First-principles data

- zinc-blende ZnSe (F-43m), +2% biaxial strain in the (111) plane: HSE06@PBE theoretical Eg^dir 1.870 eV [expt.: unstrained ZnSe (F-43m): band gap 2.58 eV (298 K, direct)]
- CdHf3O4H6 (Fm-3m), at 12 GPa: PBE0@PBE theoretical Eg^dir 4.308 eV
- tetragonal ordered PbS0.5Te0.5 (P4/mmm): HSEsol theoretical Eg^dir 0.475 eV
- monoclinic ordered Ge0.5Si0.5O2 (P21): GGA-PBE theoretical Eg^dir 4.176 eV